r2SCAN+rVV10 gives Cu2 Ga2 Se1 Te3 (No. 5) a lattice thermal conductivity along the a axis at 300 K from the Boltzmann transport equation with r2SCAN of 10.30 W/m-K, a b-axis lattice thermal conductivity at 300 K from the Boltzmann transport equation with r2SCAN of 9.77 W/m-K, a c-axis phonon thermal conductivity κph at T = 300 K (Boltzmann transport equation, r²SCAN meta-GGA) of 9.82 W/m-K, a Λ50 at 300 K (phonon BTE, r2SCAN) of 154.5 nm, a Tr(κL)/3 of the isotopically pure material at 300 K (BTE, r2SCAN functional) of 10.17 W/m-K and a four-phonon (4ph) share of scattering among the phonons responsible for heat transport at 300 K from the Peierls–Boltzmann equation in r2SCAN of 13.7 %. r2SCAN meta-GGA predicts that C1 Ga3 N3 Si1 (No. 6) has a lattice thermal conductivity along the a axis at 300 K from the Boltzmann transport equation with r2SCAN of 121.74 W/m-K, a b-axis lattice thermal conductivity at 300 K from the Boltzmann transport equation with r2SCAN of 152.75 W/m-K, a c-axis phonon thermal conductivity κph at T = 300 K (Boltzmann transport equation, r²SCAN meta-GGA) of 125.27 W/m-K, a Λ50 at 300 K (phonon BTE, r2SCAN) of 810.0 nm, a Tr(κL)/3 of the isotopically pure material at 300 K (BTE, r2SCAN functional) of 142.80 W/m-K and a four-phonon (4ph) share of scattering among the phonons responsible for heat transport at 300 K from the Peierls–Boltzmann equation in r2SCAN of 2.8 %. r2SCAN+rVV10 predicts that As4 Cd5 Mg1 (No. 59) (remark: without scattering by electrons) has a lattice thermal conductivity along the a axis at 300 K from the Boltzmann transport equation with r2SCAN of 0.58 W/m-K, a b-axis lattice thermal conductivity at 300 K from the Boltzmann transport equation with r2SCAN of 0.59 W/m-K, a c-axis phonon thermal conductivity κph at T = 300 K (Boltzmann transport equation, r²SCAN meta-GGA) of 0.46 W/m-K, a Tr(κL)/3 of the isotopically pure material at 300 K (BTE, r2SCAN functional) of 0.55 W/m-K and a largest eigenvalue of κ_lat (r2SCAN, phonon BTE, T = 300 K) of 0.59 W/m-K. r2SCAN meta-GGA gives Al11 N1 O15 (No. 1) a lattice thermal conductivity along the a axis at 300 K from the Boltzmann transport equation with r2SCAN of 29.29 W/m-K, a b-axis lattice thermal conductivity at 300 K from the Boltzmann transport equation with r2SCAN of 29.22 W/m-K, a c-axis phonon thermal conductivity κph at T = 300 K (Boltzmann transport equation, r²SCAN meta-GGA) of 26.99 W/m-K, a Λ50 at 300 K (phonon BTE, r2SCAN) of 137.8 nm, a Tr(κL)/3 of the isotopically pure material at 300 K (BTE, r2SCAN functional) of 28.49 W/m-K and a four-phonon (4ph) share of scattering among the phonons responsible for heat transport at 300 K from the Peierls–Boltzmann equation in r2SCAN of 2.2 %. r2SCAN meta-GGA predicts that B3 Ca4 Ho1 O10 (No. 8) has a lattice thermal conductivity along the a axis at 300 K from the Boltzmann transport equation with r2SCAN of 1.44 W/m-K, a b-axis lattice thermal conductivity at 300 K from the Boltzmann transport equation with r2SCAN of 1.51 W/m-K, a c-axis phonon thermal conductivity κph at T = 300 K (Boltzmann transport equation, r²SCAN meta-GGA) of 2.01 W/m-K, a Λ50 at 300 K (phonon BTE, r2SCAN) of 4.5 nm, a Tr(κL)/3 of the isotopically pure material at 300 K (BTE, r2SCAN functional) of 1.71 W/m-K and a four-phonon (4ph) share of scattering among the phonons responsible for heat transport at 300 K from the Peierls–Boltzmann equation in r2SCAN of 27.0 %. r2SCAN meta-GGA predicts that O4 Sb1 Sc1 (No. 14) has a lattice thermal conductivity along the a axis at 300 K from the Boltzmann transport equation with r2SCAN of 20.45 W/m-K, a b-axis lattice thermal conductivity at 300 K from the Boltzmann transport equation with r2SCAN of 20.43 W/m-K, a c-axis phonon thermal conductivity κph at T = 300 K (Boltzmann transport equation, r²SCAN meta-GGA) of 23.94 W/m-K, a Λ50 at 300 K (phonon BTE, r2SCAN) of 71.1 nm, a Tr(κL)/3 of the isotopically pure material at 300 K (BTE, r2SCAN functional) of 21.88 W/m-K and a four-phonon (4ph) share of scattering among the phonons responsible for heat transport at 300 K from the Peierls–Boltzmann equation in r2SCAN of 2.9 %. r2SCAN meta-GGA predicts that Be1 Mg1 S2 (No. 122) has a lattice thermal conductivity along the a axis at 300 K from the Boltzmann transport equation with r2SCAN of 25.51 W/m-K, a b-axis lattice thermal conductivity at 300 K from the Boltzmann transport equation with r2SCAN of 25.51 W/m-K, a c-axis phonon thermal conductivity κph at T = 300 K (Boltzmann transport equation, r²SCAN meta-GGA) of 21.43 W/m-K, a Λ50 at 300 K (phonon BTE, r2SCAN) of 93.7 nm, a Tr(κL)/3 of the isotopically pure material at 300 K (BTE, r2SCAN functional) of 25.02 W/m-K and a four-phonon (4ph) share of scattering among the phonons responsible for heat transport at 300 K from the Peierls–Boltzmann equation in r2SCAN of 6.0 %. r2SCAN+rVV10 predicts that As2 Cd1 Mg1 Zn1 (No. 142) has a lattice thermal conductivity along the a axis at 300 K from the Boltzmann transport equation with r2SCAN of 0.88 W/m-K, a b-axis lattice thermal conductivity at 300 K from the Boltzmann transport equation with r2SCAN of 0.88 W/m-K, a c-axis phonon thermal conductivity κph at T = 300 K (Boltzmann transport equation, r²SCAN meta-GGA) of 0.76 W/m-K, a Λ50 at 300 K (phonon BTE, r2SCAN) of 44.5 nm, a Tr(κL)/3 of the isotopically pure material at 300 K (BTE, r2SCAN functional) of 0.84 W/m-K and a four-phonon (4ph) share of scattering among the phonons responsible for heat transport at 300 K from the Peierls–Boltzmann equation in r2SCAN of 11.2 %. r2SCAN meta-GGA gives ScAl7N8 (Cm) a lattice thermal conductivity along the a axis at 300 K from the Boltzmann transport equation with r2SCAN of 98.10 W/m-K, a b-axis lattice thermal conductivity at 300 K from the Boltzmann transport equation with r2SCAN of 105.44 W/m-K, a c-axis phonon thermal conductivity κph at T = 300 K (Boltzmann transport equation, r²SCAN meta-GGA) of 101.08 W/m-K, a Λ50 at 300 K (phonon BTE, r2SCAN) of 267.2 nm, a Tr(κL)/3 of the isotopically pure material at 300 K (BTE, r2SCAN functional) of 102.62 W/m-K and a four-phonon (4ph) share of scattering among the phonons responsible for heat transport at 300 K from the Peierls–Boltzmann equation in r2SCAN of 2.0 %. r2SCAN+rVV10 predicts that Cu3 S3 Se1 V1 (No. 31) has a lattice thermal conductivity along the a axis at 300 K from the Boltzmann transport equation with r2SCAN of 3.05 W/m-K, a b-axis lattice thermal conductivity at 300 K from the Boltzmann transport equation with r2SCAN of 2.91 W/m-K, a c-axis phonon thermal conductivity κph at T = 300 K (Boltzmann transport equation, r²SCAN meta-GGA) of 3.86 W/m-K, a Λ50 at 300 K (phonon BTE, r2SCAN) of 71.8 nm, a Tr(κL)/3 of the isotopically pure material at 300 K (BTE, r2SCAN functional) of 3.31 W/m-K and a four-phonon (4ph) share of scattering among the phonons responsible for heat transport at 300 K from the Peierls–Boltzmann equation in r2SCAN of 23.8 %. r2SCAN meta-GGA gives Cd1 Ge1 In2 N4 (No. 36) a lattice thermal conductivity along the a axis at 300 K from the Boltzmann transport equation with r2SCAN of 28.37 W/m-K, a b-axis lattice thermal conductivity at 300 K from the Boltzmann transport equation with r2SCAN of 27.99 W/m-K, a c-axis phonon thermal conductivity κph at T = 300 K (Boltzmann transport equation, r²SCAN meta-GGA) of 33.68 W/m-K, a Λ50 at 300 K (phonon BTE, r2SCAN) of 280.6 nm, a Tr(κL)/3 of the isotopically pure material at 300 K (BTE, r2SCAN functional) of 31.36 W/m-K and a four-phonon (4ph) share of scattering among the phonons responsible for heat transport at 300 K from the Peierls–Boltzmann equation in r2SCAN of 5.2 %. r2SCAN+rVV10 gives Ag1 Au1 Cu2 Dy4 Se6 Sr4 Te6 (No. 6) a lattice thermal conductivity along the a axis at 300 K from the Boltzmann transport equation with r2SCAN of 0.38 W/m-K, a b-axis lattice thermal conductivity at 300 K from the Boltzmann transport equation with r2SCAN of 0.79 W/m-K, a c-axis phonon thermal conductivity κph at T = 300 K (Boltzmann transport equation, r²SCAN meta-GGA) of 0.59 W/m-K, a Λ50 at 300 K (phonon BTE, r2SCAN) of 20.4 nm, a Tr(κL)/3 of the isotopically pure material at 300 K (BTE, r2SCAN functional) of 0.59 W/m-K and a four-phonon (4ph) share of scattering among the phonons responsible for heat transport at 300 K from the Peierls–Boltzmann equation in r2SCAN of 18.0 %. r2SCAN meta-GGA gives Lu2Sn2O7 (Fd-3m) a lattice thermal conductivity along the a axis at 300 K from the Boltzmann transport equation with r2SCAN of 2.33 W/m-K, a b-axis lattice thermal conductivity at 300 K from the Boltzmann transport equation with r2SCAN of 2.33 W/m-K, a c-axis phonon thermal conductivity κph at T = 300 K (Boltzmann transport equation, r²SCAN meta-GGA) of 2.33 W/m-K, a Λ50 at 300 K (phonon BTE, r2SCAN) of 20.0 nm, a Tr(κL)/3 of the isotopically pure material at 300 K (BTE, r2SCAN functional) of 2.34 W/m-K and a four-phonon (4ph) share of scattering among the phonons responsible for heat transport at 300 K from the Peierls–Boltzmann equation in r2SCAN of 17.8 %. r2SCAN meta-GGA gives C6 Cs2 K4 Pd3 (No. 157) a lattice thermal conductivity along the a axis at 300 K from the Boltzmann transport equation with r2SCAN of 0.70 W/m-K, a b-axis lattice thermal conductivity at 300 K from the Boltzmann transport equation with r2SCAN of 0.70 W/m-K, a c-axis phonon thermal conductivity κph at T = 300 K (Boltzmann transport equation, r²SCAN meta-GGA) of 6.89 W/m-K, a Λ50 at 300 K (phonon BTE, r2SCAN) of 9.9 nm, a Tr(κL)/3 of the isotopically pure material at 300 K (BTE, r2SCAN functional) of 2.81 W/m-K and a four-phonon (4ph) share of scattering among the phonons responsible for heat transport at 300 K from the Peierls–Boltzmann equation in r2SCAN of 21.5 %. r2SCAN+rVV10 gives Au21 Pt4 Sb4 Sc25 Sn21 (No. 160) a lattice thermal conductivity along the a axis at 300 K from the Boltzmann transport equation with r2SCAN of 7.69 W/m-K, a b-axis lattice thermal conductivity at 300 K from the Boltzmann transport equation with r2SCAN of 7.69 W/m-K, a c-axis phonon thermal conductivity κph at T = 300 K (Boltzmann transport equation, r²SCAN meta-GGA) of 8.83 W/m-K, a Λ50 at 300 K (phonon BTE, r2SCAN) of 187.8 nm, a Tr(κL)/3 of the isotopically pure material at 300 K (BTE, r2SCAN functional) of 8.10 W/m-K and a four-phonon (4ph) share of scattering among the phonons responsible for heat transport at 300 K from the Peierls–Boltzmann equation in r2SCAN of 3.6 %. r2SCAN+rVV10 predicts that Mg3 Se2 Te1 (No. 9) has a lattice thermal conductivity along the a axis at 300 K from the Boltzmann transport equation with r2SCAN of 10.02 W/m-K, a b-axis lattice thermal conductivity at 300 K from the Boltzmann transport equation with r2SCAN of 8.75 W/m-K, a c-axis phonon thermal conductivity κph at T = 300 K (Boltzmann transport equation, r²SCAN meta-GGA) of 10.27 W/m-K, a Λ50 at 300 K (phonon BTE, r2SCAN) of 112.7 nm, a Tr(κL)/3 of the isotopically pure material at 300 K (BTE, r2SCAN functional) of 10.13 W/m-K and a four-phonon (4ph) share of scattering among the phonons responsible for heat transport at 300 K from the Peierls–Boltzmann equation in r2SCAN of 13.8 %. r2SCAN meta-GGA predicts that Sb2 Zn1 (No. 61) has a lattice thermal conductivity along the a axis at 300 K from the Boltzmann transport equation with r2SCAN of 5.02 W/m-K, a b-axis lattice thermal conductivity at 300 K from the Boltzmann transport equation with r2SCAN of 5.92 W/m-K, a c-axis phonon thermal conductivity κph at T = 300 K (Boltzmann transport equation, r²SCAN meta-GGA) of 8.39 W/m-K, a Λ50 at 300 K (phonon BTE, r2SCAN) of 156.1 nm, a Tr(κL)/3 of the isotopically pure material at 300 K (BTE, r2SCAN functional) of 6.59 W/m-K and a four-phonon (4ph) share of scattering among the phonons responsible for heat transport at 300 K from the Peierls–Boltzmann equation in r2SCAN of 10.3 %. r2SCAN meta-GGA gives Mg2SiO4 (Fd-3m) a lattice thermal conductivity along the a axis at 300 K from the Boltzmann transport equation with r2SCAN of 33.37 W/m-K, a b-axis lattice thermal conductivity at 300 K from the Boltzmann transport equation with r2SCAN of 33.37 W/m-K, a c-axis phonon thermal conductivity κph at T = 300 K (Boltzmann transport equation, r²SCAN meta-GGA) of 33.37 W/m-K, a Λ50 at 300 K (phonon BTE, r2SCAN) of 60.7 nm, a Tr(κL)/3 of the isotopically pure material at 300 K (BTE, r2SCAN functional) of 34.49 W/m-K and a four-phonon (4ph) share of scattering among the phonons responsible for heat transport at 300 K from the Peierls–Boltzmann equation in r2SCAN of 3.0 %. In the lab, Mg2SiO4 (forsterite, Pnma) shows a thermal conductivity of 5.573 W/(m K) and a thermal conductivity of 5.06 W/(m K). r2SCAN meta-GGA gives BaPbHf2(BO3)4 (R-3c) a lattice thermal conductivity along the a axis at 300 K from the Boltzmann transport equation with r2SCAN of 1.91 W/m-K, a b-axis lattice thermal conductivity at 300 K from the Boltzmann transport equation with r2SCAN of 1.91 W/m-K, a c-axis phonon thermal conductivity κph at T = 300 K (Boltzmann transport equation, r²SCAN meta-GGA) of 1.26 W/m-K, a Λ50 at 300 K (phonon BTE, r2SCAN) of 4.4 nm, a Tr(κL)/3 of the isotopically pure material at 300 K (BTE, r2SCAN functional) of 1.72 W/m-K and a four-phonon (4ph) share of scattering among the phonons responsible for heat transport at 300 K from the Peierls–Boltzmann equation in r2SCAN of 19.5 %. r2SCAN meta-GGA predicts that Ag6Cd3Sb4Se9S3 (R3) has a lattice thermal conductivity along the a axis at 300 K from the Boltzmann transport equation with r2SCAN of 0.40 W/m-K, a b-axis lattice thermal conductivity at 300 K from the Boltzmann transport equation with r2SCAN of 0.40 W/m-K, a c-axis phonon thermal conductivity κph at T = 300 K (Boltzmann transport equation, r²SCAN meta-GGA) of 0.39 W/m-K, a Λ50 at 300 K (phonon BTE, r2SCAN) of 32.6 nm, a Tr(κL)/3 of the isotopically pure material at 300 K (BTE, r2SCAN functional) of 0.40 W/m-K and a four-phonon (4ph) share of scattering among the phonons responsible for heat transport at 300 K from the Peierls–Boltzmann equation in r2SCAN of 32.2 %. r2SCAN+rVV10 gives Cd1 Pb1 S4 Si1 (No. 19) a lattice thermal conductivity along the a axis at 300 K from the Boltzmann transport equation with r2SCAN of 0.47 W/m-K, a b-axis lattice thermal conductivity at 300 K from the Boltzmann transport equation with r2SCAN of 0.53 W/m-K, a c-axis phonon thermal conductivity κph at T = 300 K (Boltzmann transport equation, r²SCAN meta-GGA) of 0.55 W/m-K, a Λ50 at 300 K (phonon BTE, r2SCAN) of 9.0 nm, a Tr(κL)/3 of the isotopically pure material at 300 K (BTE, r2SCAN functional) of 0.52 W/m-K and a four-phonon (4ph) share of scattering among the phonons responsible for heat transport at 300 K from the Peierls–Boltzmann equation in r2SCAN of 15.7 %. r2SCAN meta-GGA gives monoclinic LaTaO4 a lattice thermal conductivity along the a axis at 300 K from the Boltzmann transport equation with r2SCAN of 1.82 W/m-K, a b-axis lattice thermal conductivity at 300 K from the Boltzmann transport equation with r2SCAN of 2.44 W/m-K, a c-axis phonon thermal conductivity κph at T = 300 K (Boltzmann transport equation, r²SCAN meta-GGA) of 4.19 W/m-K, a Λ50 at 300 K (phonon BTE, r2SCAN) of 8.5 nm, a Tr(κL)/3 of the isotopically pure material at 300 K (BTE, r2SCAN functional) of 2.79 W/m-K and a four-phonon (4ph) share of scattering among the phonons responsible for heat transport at 300 K from the Peierls–Boltzmann equation in r2SCAN of 8.4 %. r2SCAN meta-GGA gives MnPt3O8 (P2/m) (remark: without scattering by spins) a lattice thermal conductivity along the a axis at 300 K from the Boltzmann transport equation with r2SCAN of 15.63 W/m-K, a b-axis lattice thermal conductivity at 300 K from the Boltzmann transport equation with r2SCAN of 57.13 W/m-K, a c-axis phonon thermal conductivity κph at T = 300 K (Boltzmann transport equation, r²SCAN meta-GGA) of 24.88 W/m-K, a Tr(κL)/3 of the isotopically pure material at 300 K (BTE, r2SCAN functional) of 32.77 W/m-K and a largest eigenvalue of κ_lat (r2SCAN, phonon BTE, T = 300 K) of 57.13 W/m-K. r2SCAN+rVV10 gives Cu6 Hf1 I1 Ta1 Te7 (No. 8) a lattice thermal conductivity along the a axis at 300 K from the Boltzmann transport equation with r2SCAN of 1.99 W/m-K, a b-axis lattice thermal conductivity at 300 K from the Boltzmann transport equation with r2SCAN of 1.71 W/m-K, a c-axis phonon thermal conductivity κph at T = 300 K (Boltzmann transport equation, r²SCAN meta-GGA) of 1.75 W/m-K, a Λ50 at 300 K (phonon BTE, r2SCAN) of 47.9 nm, a Tr(κL)/3 of the isotopically pure material at 300 K (BTE, r2SCAN functional) of 1.82 W/m-K and a four-phonon (4ph) share of scattering among the phonons responsible for heat transport at 300 K from the Peierls–Boltzmann equation in r2SCAN of 11.4 %.